Computed values

| formula | method | separation work [J m-2] | shortest interatomic distance across the interface [angstrom] | contact potential difference (CPD) [eV] |
|---|---|---|---|---|
| I41/amd Sn(100) on Pm-3m MgAu(110) | r2SCAN+rVV10 | 1.27 | 2.84 | -0.0418 |